CuCdAlS3 in Cm by HSE06 => shortest interatomic distance d_min 2.217 angstrom
Ga2Ag2Se3Te in C2, monoclinic, Ge replacing Ga (Ge_{Ga}), 1 in 8 by HSE06 (remark: doubtful: it includes the strain energy of another functional's geometry) => substitution energy 1.93 eV
χ-Co3W, Y replacing W (Y_{W}), 1 in 6 by HSE12s (remark: doubtful: the cell isn't fully relaxed) => DOS near E_F (about ±0.4 eV) 0.368 states/eV per atom, DOS spin polarization near E_F 16.57 %, total spin magnetic moment of the cell 38.93 μ_B, highest spin magnetic moment among all atomic sites 2.552 μ_B
Mo2V in C2/m, monoclinic, (001)-oriented surface, 4.4 Å film by LDA (remark: doubtful: it includes the strain energy of another functional's geometry) => E_surf 3.28 J m-2
Ga4CdSb4S in R3m, rhombohedral by HSE06 => theoretical min. direct gap 0.764 eV
TaSi2 (tantalum disilicide) in P3_112, trigonal, Na replacing Si (Na_{Si}), 1 in 18 by HSE06 (remark: doubtful: it includes the strain energy of another functional's geometry) => substitution energy 3.35 eV
Ga2In2S5Se in C2, monoclinic, (100)-oriented surface, 13.9 Å film by r2SCAN (remark: doubtful: the cells may differ in a second way, such as a distortion that only some of them made, so their differences needn't come from the stated change) => CBM depth below vacuum 5.11 eV
Rh6MnCr5 in Cmmm, orthorhombic, (010)-oriented surface, 5.6 Å film by SevenNet-l3i5 (machine-learned potential) (remark: not the ground state) => E_surf 1.85 J m-2
CoZrGe in Pnma, orthorhombic, (001)-oriented surface, 14.3 Å film by LDA => DOS near E_F (about ±0.2 eV) 0.897 states/eV per atom
Sn3O4 (tritin tetraoxide) in P2_1/c, monoclinic by r2SCAN+D3(BJ) => orientationally averaged effective hole mass (harmonic average) 2.469 m0
PbCsAs in R3m, rhombohedral, (010)-oriented surface, 15.3 Å film by HISS => CBM depth below vacuum 2.26 eV
TlAlF4 (thallium tetrafluoroaluminate) in C2/c, monoclinic, neutral Al vacancy defect (Vac_{Al}), 24-atom cell, from the pure elements by r2SCAN+rVV10 => energy of formation 12.51 eV
SnCa6SiNF in F-43m, cubic by LDA => volume per atom 21.0 Å³ per atom
δ-Al3Pd2, (10-10)-oriented surface, 18.2 Å film by LDA => DOS near E_F (about ±0.2 eV) 0.294 states/eV per atom
ZrHfAsP in P6_3mc, hexagonal, Na replacing Zr (Na_{Zr}), 1 in 8 by r2SCAN+SOC => DOS near E_F (about ±0.4 eV) 0.323 states/eV per atom
Al2Ga2AsSb3 in Pmm2, orthorhombic, neutral As antisite on the Ga site (As_{Ga}) (next to 2 As and 2 Sb), 32-atom cell, from the pure elements by PBEsol => energy of formation 1.31 eV